Calculated properties

Q: What does MS0 give for AlGaPSb (Pmm2, #25) (+2% isotropic strain within the (010) plane)?
A: The strain energy E_s is 10.91 meV/atom and the mean in-plane stress (negative in compression) is 3.207 GPa.

Task: estimate the DFT-LDA result for L12 PtFe3 (Pm-3m, #221) (-1.5% isotropic strain within the (111) plane) (remark: doubtful).
Answer: strain energy E_s 12.81 meV/atom and mean in-plane stress (negative in compression) -12.78 GPa